Calculated properties

monoclinic tungstic oxide (space group P2$_{1}$/c, #14), -1% uniaxial deformation along [010] by PET-MAD-S 1.6 (machine-learned potential) → E$_{strained}$ − E$_{unstrained}$ 0.461 meV/atom, σ$_{uniaxial}$ (tensile > 0) -1.266 GPa
In$_{2}$Sr$_{4}$PN (space group Amm2, #38), -2% uniaxial deformation along [100] by PET-OMAD-S (machine-learned potential) → E$_{strained}$ − E$_{unstrained}$ 2.061 meV/atom, σ$_{uniaxial}$ (tensile > 0) -1.129 GPa